Calculated properties

| compound | case | theory | remark | Ir 4f7/2 core-level binding energy relative to EF (calibrated against one experimental peak) [eV] | ΔBE(Ir 4f7/2) vs. the substrate peak [eV] |
|---|---|---|---|---|---|
| uncovered (111) face of iridium | surface Ir atom (bonded to H and 9 Ir, and to Si of the adsorbate; 0.1 Å above the adsorbate-free surface's top heavy atom; one of 3 alike) beside reacted SiH3(NiPr2) (split into C6H14NSi (on Ir) and 3 × H (on Ir)), coverage 0.98 per nm² | PBEsol ΔSCF on r²SCAN+rVV10 geometries | its lab check passed, but had no case like this; other products may be lower | 60.50 | -0.31 |